RuPtGaAl (Pmmm, no. 47)
functional: r2SCAN meta-GGA
electronic density of states at the Fermi level N(EF): 0.18 per eV per atom

LaCuAl (Pnma, no. 62)
functional: r2SCAN meta-GGA
electronic density of states at the Fermi level N(EF): 0.62 per eV per atom

Ta5Ru6Ge (Immm, no. 71)
functional: r2SCAN meta-GGA
electronic density of states at the Fermi level N(EF): 0.78 per eV per atom

MgIrSn (F-43m)
functional: r2SCAN meta-GGA
electronic density of states at the Fermi level N(EF): 0.49 per eV per atom

LaMg4Ag (P-62m, no. 189)
functional: r2SCAN meta-GGA
electronic density of states at the Fermi level N(EF): 0.62 per eV per atom

LaAu2Sn3 (C2/m, no. 12)
functional: r2SCAN meta-GGA
electronic density of states at the Fermi level N(EF): 0.30 per eV per atom

Hf4Rh3Zn (I4/mmm)
functional: r2SCAN meta-GGA
electronic density of states at the Fermi level N(EF): 0.57 per eV per atom

YFeGa3 (Pm-3m)
functional: r2SCAN meta-GGA
electronic density of states at the Fermi level N(EF): 0.43 per eV per atom

Ti6C2ON3 (C2/m, no. 12)
functional: r2SCAN meta-GGA
electronic density of states at the Fermi level N(EF): 0.26 per eV per atom

Li4Tl3Pb (I4/mmm, no. 139)
functional: r2SCAN meta-GGA
electronic density of states at the Fermi level N(EF): 0.30 per eV per atom

ScHf3Ir4 (Pmmm, no. 47)
functional: r2SCAN meta-GGA
electronic density of states at the Fermi level N(EF): 0.66 per eV per atom

Ca2YPt4Ge3 (P-4m2)
functional: r2SCAN meta-GGA
electronic density of states at the Fermi level N(EF): 0.45 per eV per atom